First-principles data

## α-cristobalite SiO2(101) with 4.9 single silanols per nm², band of the umbrella of SiH3 bonded to O (one mode per cell) at the reacting site before the step O-SiH3* + H2O → O-SiH2(OH)* + H2 (earlier: SiH3(NiPr2) binds at O-H and loses NiPr2 as HNiPr2), 1.6 nm² cell
rev-vdW-DF2 results
remark: such values missed their lab check in r2SCAN+rVV10
harmonic frequency: 961 cm-1

## hydroxylated monoclinic HfO2(001), with 7.6 bridging OH per nm², band of the bend of OH bonded to two Hf (the 3rd highest in wavenumber of 5 such; 4 modes per cell) at the reacting site after the step O-H* + HfCl4 → O-HfCl3* + HCl, 1.1 nm² cell
rev-vdW-DF2 results
remark: such values missed their lab check in r2SCAN+rVV10; the product may have lower forms
mean harmonic wavenumber weighted by IR intensity: 746 cm-1

## clean Si(111)-2×2 with adatoms, band of the antisymmetric B-H stretch of BH2 bonded to Si (one mode per cell) at the reacting site after the step BH3(g) → BH2* + H* (at an adatom and the nearest rest atom (bare Si and bare Si)), cell area 1.5 nm²
DFT-PBEsol results
remark: the product may have lower forms
harmonic frequency: 2577 cm-1

## β-N4Si3, C_{i}, charge +2, Cs symmetry, local vibrational mode: the highest of 2, an asymmetric N-C-N stretch
DFT-r2SCAN results
remark: the structure may be metastable in r2SCAN
harmonic vibrational frequency: 1260 cm-1
harmonic vibrational wavenumber after ¹²C → ¹³C isotopic substitution of the defect's C: 1233 cm-1

## 4H-CSi, Mg_{Si}-H_{i} complex, 4H polytype, charge -1, Cs symmetry, local vibrational mode: the highest of 3, mainly a stretch of C-H
RPBE at r²SCAN's lattice results
remark: rough, as the stretch pulls hard on its neighbours
harmonic vibrational frequency: 2957 cm-1

## OH/H-terminated GaN(10-10) (one OH on each surface Ga, one H on each surface N), band of the O-H stretch of weakly hydrogen-bonded OH bonded to Ga (6 modes per cell), cell area 1.0 nm²
DFT-PBEsol results
mean harmonic wavenumber weighted by IR intensity: 3582 cm-1